Computed values

sulfur atom replacing rhodium at the Σ3 [1-10](111) symmetric tilt grain boundary in RhAl of CsCl type, 0.61 nm² per solute atom | PBEsol (remark: not checked against measurements; the solute relaxes over 1 Å off that site) | E_seg at the most stable segregation site, relative to a substitutional site in bulk RhAl (negative if bound): -1.76 eV